First-principles data

Crystal & Symmetry & System & Theory & Remark & Result \\
\hline
GaMg$_3$Zn$_8$ & Cm & neutral Zn vacancy (V$_{\mathrm{Zn}}$) (site 4 of 6), 36-atom simulation cell, with respect to the elemental phases & hybrid DFT (HSE06) & doubtful: it includes the strain energy of another functional's geometry & energy of formation 0.14 eV \\
CoO$_6$Sr$_3$Zn & R$\bar{3}$c & Cu atom occupying a Zn lattice site (Cu$_{\mathrm{Zn}}$), sublattice concentration 1/4 & DFT (r2SCAN) & doubtful & cell spin magnetic moment 3 Bohr magnetons \\
Nb2Ir9Rh & P4/mmm & - & PET-OMat-S (machine-learned potential) & - & formation energy from the elements -0.37 eV/atom \\
OTa (110) & Pm$\bar{3}$m & 9.9 Å thick film & HISS & - & calculated bandgap 0.00 eV \\
CaRh$_8$Sr$_3$ & Cm & neutral Sr vacancy (V$_{\mathrm{Sr}}$) (next to 12 Rh and 4 Sr), cell size N$_{atoms}$ = 36 & DFT (PBEsol) & doubtful: the average over energy may be far from the value at the Fermi level itself, and can even change the other way & D(E) averaged from about 0.4 eV below to about 0.4 eV above E$_F$ 1.247 states/eV per atom \\
MgTaPd6 & P4/mmm & neutral Ta vacancy, 32-atom cell & HISS & - & D(E) averaged from about 0.4 eV below to about 0.4 eV above E$_F$ 0.480 states/eV per atom \\
HfSe$_2$Te$_4$Zr$_2$ & P1 & Sb atom occupying a Te lattice site (Sb$_{\mathrm{Te}}$) (site 1 of 4), sublattice concentration 1/16 & HISS & - & D(E) averaged from about 0.4 eV below to about 0.4 eV above E$_F$ 0.140 states/eV per atom \\
CoNi2 & C2/c & - & r2SCAN+rVV10 & - & net magnetization 1.11 μB/atom \\
AgRhF4 & P21/c & neutral Rh vacancy, 24-atom cell & DD-PBE0 & - & calculated width of the largest electronic gap close to E$_F$ 0.640 eV; calculated occupied-unoccupied gap 0.513 eV; cell spin magnetic moment 1 Bohr magnetons; largest local spin magnetic moment μ$_{spin}$ 0.704 Bohr magnetons \\
La2PdGa10 & I4/mmm & (101) surface, 12.9 Å film & DFT (PBEsol) & - & calculated bandgap 0.00 eV \\
GeHfO$_4$ & I4$_1$/amd & neutral interstitial H atom (H$_{\mathrm{i}}$), cell size N$_{atoms}$ = 36 & GW (G0W0 from r2SCAN) & - & calculated width of the largest electronic gap close to E$_F$ 3.068 eV; calculated occupied-unoccupied gap 2.321 eV \\
La$_2$PdSi$_3$ & P6/mmm & neutral native La interstitial (La$_{\mathrm{i}}$), cell size N$_{atoms}$ = 24 & DFT (r2SCAN) & - & maximum host-atom displacement Δr$_{max}$ 0.625 Å \\
InMg$_3$Pd$_2$ (110) & P4/mmm & 4.4 Å thick film & r2SCAN+SOC & - & calculated bandgap 0.00 eV \\
Cu$_5$In (10$\bar{1}$0) & P$\bar{6}$2m & 11.9 Å thick film & DFT (PBEsol) & doubtful & D(E) averaged from about 0.2 eV below to about 0.2 eV above E$_F$ 0.426 states/eV per atom \\
AgPdTi$_8$Zn$_2$ & I4/mmm & - & WC & doubtful: it includes the strain energy of another functional's geometry & alloy formation enthalpy from the P4/mmm parent compounds Ti$_4$AgZn and Ti$_4$PdZn 7.424 meV atom⁻¹ \\
Pt$_3$V & Pm$\bar{3}$m & Hf atom occupying a Pt lattice site (Hf$_{\mathrm{Pt}}$), sublattice concentration 1/24 & hybrid DFT (HSE06) & - & D(E) averaged from about 0.4 eV below to about 0.4 eV above E$_F$ 0.366 states/eV per atom; spin polarisation in the vicinity of the Fermi level 27.46 %; cell spin magnetic moment 13.71 Bohr magnetons; largest local spin magnetic moment μ$_{spin}$ 1.920 Bohr magnetons \\